Calculated properties

Measurements on unstrained BP (adamantine, F-43m) find a band gap of 2.0 eV (300 K).
Task: estimate the HSE06@PBE result for cubic BP (uniaxially strained by +3% along [111], zero transverse strain).
Answer: computed E<sub>gap</sub> 1.9 eV

Task: estimate the DFT (LDA) result for HfSn<sub>3</sub>S<sub>4</sub>O<sub>4</sub> [Cmmm].
Answer: average DOS within approximately ±0.4 eV of the Fermi level 0.153 states/eV per atom

Task: estimate the PET-MAD-S 1.6+D3(BJ) (machine-learned potential) result for TlGaSeTe [P-6m2].
Answer: elastic stiffness constant C<sub>44</sub> 7.60 GPa and Hill-averaged Poisson ratio 0.283

Task: estimate the revTPSS result for CuSbS2 [R3m].
Answer: average DOS within approximately ±0.2 eV of the Fermi level 0.555 states/eV per atom and average Fermi velocity 4.646 10⁵ m/s

Q: What does revPBE give for a sheet of ordered TaSe<sub>1.5</sub>S<sub>0.5</sub>?
A: The average DOS within approximately ±0.2 eV of the Fermi level is 0.704 states/eV per atom.

In experiments on RuAl (Pm-3m), the bulk modulus is 208 GPa.
Task: estimate the DFT-PBEsol result for B2 RuAl.
Answer: incompressibility 221 GPa

Task: estimate the PET-OMat-S (machine-learned potential) result for a sheet of ZrTe2I2 (on the lattice of ThTe2I2) (remark: without LO-TO splitting).
Answer: highest optical phonon frequency at Γ 218 cm⁻¹

Task: estimate the GLLB-SC result for HfS2 [P63mc].
Answer: electron effective mass m* 0.68 mₑ

Task: estimate the DFT-PBEsol result for LuOCl [P4/nmm] (remark: doubtful).
Answer: hole effective mass m<sub>h</sub>* harmonically averaged over directions 0.966 mₑ

Task: estimate the DFT-PBE result for NbAg2 [P6422] (at 4.5 GPa).
Answer: cell length a 4.930 Å, unit cell dimension c 7.450 Å, D<sub>calc</sub> 9.804 g cm⁻³, average nearest-neighbour interatomic distance 2.803 Å and average distance from the Ag site to its 10 nearest neighbors 2.852 Å

Q: What does DFT-r2SCAN give for ordered In<sub>0.5</sub>Ga<sub>0.5</sub>N [Pmn2<sub>1</sub>]?
A: The electron effective mass m* is 0.08 mₑ.

Task: estimate the DFT-PBE result for ordered MgSe<sub>0.4</sub>Te<sub>0.6</sub> [R3m].
Answer: hole effective mass m<sub>h</sub>* harmonically averaged over directions 0.505 mₑ